First-principles data

Q: What does hybrid DFT (HSE06) give for Maddrell's salt (NaPO3) (P21/c)?
A: The calculated band gap is 7.22 eV.

Task: estimate the a learned potential, on a structure that the potential relaxed and DFT didn't result for YIr3Si2 (P6/mmm).
Answer: volume by a learned potential, on a structure that it relaxed and DFT didn't 15.90 Å³ per atom, formation energy by a learned potential, on a structure that it relaxed and DFT didn't -0.929 eV per atom and energy above rivals by a learned potential, on a structure that it relaxed and DFT didn't 70 meV per atom

Q: What does DFT (r2SCAN) give for the (11-1) surface of ZnUO4 (P21/c)?
A: The surface energy is 0.71 J/m2.

Task: estimate the r²SCAN+rVV10 result for Ag2Hg4Ni3F30 (R-3).
Answer: shear modulus 10 GPa and Young's modulus 28 GPa

Task: estimate the DFT (r2SCAN) result for La2HfO5 (Pnma).
Answer: formation energy -3.77 eV/atom

Task: estimate the DFT (r2SCAN) result for CoMn7 (No. 229).
Answer: magnetic moment 0.71 μB/atom

Q: What does DFT (r2SCAN) give for GaAl5O9 (P3c1)?
A: The magnetic moment is 0.00 μB/atom.

Q: What does hybrid DFT (HSE06) give for HgMg24O32Zn7 (No. 123)?
A: The calculated band gap is 2.60 eV.

Task: estimate the DFT (r2SCAN) result for a (011)-oriented surface of AgAlGaKO4 (No. 7).
Answer: surface energy 0.98 J/m2

Task: estimate the RPBE result for PrNiRhAs2 (P4/nmm) (compare: mixture) (remark: 4f moments left out).
Answer: largest moment on an atom in RPBE 0.00 μB

Q: What does DFT (r2SCAN) give for Ge2NiY (No. 63)?
A: The calculated band gap is 0.00 eV.

Q: What does DFT (r2SCAN) give for Bi2NiO4 (No. 130)?
A: The bulk modulus is 72 GPa.

Q: What does the study of adsorption in BEEF-vdW (on RPBE's structures) give for the (0001) surface of Pt5Te8 (P-3m1) (slab: large)?
A: The spread of the adsorption energy of OH over BEEF-vdW's ensemble is 0.11 eV, the spread of the adsorption energy of OOH over BEEF-vdW's ensemble is 0.24 eV and the spread of the adsorption energy of OH less that of OOH over BEEF-vdW's ensemble is 0.16 eV.

Task: estimate the DFT (r2SCAN) result for MgZn2Be3S6 (Pc).
Answer: formation energy -1.18 eV/atom

Q: What does r²SCAN+rVV10 give for As4Ge2Sn (No. 82)?
A: The shear modulus is 30 GPa and the Young's modulus is 75 GPa.

Q: What does DFT (r2SCAN) give for a (111)-oriented surface of Al3La5O18Ti3 (No. 12)?
A: The ionization potential is 5.75 eV.

Task: estimate the DFT (r2SCAN) result for GaS4Se4Ti4 (No. 216).
Answer: magnetic moment 0.00 μB/atom

Q: What does DFT (r2SCAN) give for the (311) surface of Y3Ni13Ru2 (Cmmm)?
A: The surface energy is 2.14 J/m2.

Task: estimate the r²SCAN+rVV10 result for a (310)-oriented surface of NNaO3 (No. 212).
Answer: surface energy 0.20 J/m2

Task: estimate the r²SCAN+rVV10 result for GeNa3P3Sn2 (No. 8).
Answer: formation energy -0.35 eV/atom

Q: What does DFT (r2SCAN) give for LiO8Ti4Zn (No. 216) (remark: the magnetic order is undecided)?
A: The largest atomic moment is 0.39 μB, the magnetisation is 0.19 T, the size of the spin polarisation at Fermi level is 59 % and the lead of parallel spins over the best other order is 3 meV per magnetic atom.

Task: estimate the DFT (r2SCAN) result for a (0001)-oriented surface of AsHf4N4Te (No. 194).
Answer: surface energy 0.44 J/m2

Q: What does DFT (r2SCAN) give for the (211) surface of Mn3Co4Al (I4/mmm)?
A: The surface energy is 2.40 J/m2.

Task: estimate the r²SCAN+rVV10 result for C9La4 (No. 220).
Answer: magnetic moment 0.00 μB/atom

Q: What does DFT (r2SCAN) give for Hf20Nb6N27 (Fm-3m)?
A: The magnetic moment is 0.00 μB/atom.

Task: estimate the DFT (r2SCAN) result for B4Os3 (No. 194).
Answer: density 14.91 g/cm³, energy above competing phases -4 meV/atom, cohesive energy 7.30 eV/atom and states at Fermi level 0.18 per eV per atom

Q: What does HSEsol give for CaHInOS3Zn (No. 164)?
A: The magnetic moment is 0.00 μB/atom.

Task: estimate the hybrid DFT (HSE06) result for HO2Tl (No. 36).
Answer: calculated least direct gap 1.84 eV

Q: What does r²SCAN+rVV10 give for In2KSc3Se6 (No. 12)?
A: The density is 4.82 g/cm³, the energy above competing phases is 20 meV/atom and the cohesive energy is 4.47 eV/atom.

Q: What does DFT (r2SCAN) give for Sc2NiAl4Ge2 (I4/mmm)?
A: The magnetic moment is 0.00 μB/atom.

Task: estimate the DFT (r2SCAN) result for AlMgScSe4 (No. 62).
Answer: volume 24.0 Å³/atom

Task: estimate the DFT (r2SCAN) result for a (010)-oriented surface of Ca5Ge10Tb4 (No. 65).
Answer: surface energy 0.53 J/m2